DFT results

1. NaAg$_2$ICl$_8$ (space group P2/m): r2SCAN+rVV10 net magnetic moment μ 0.0 μB per atom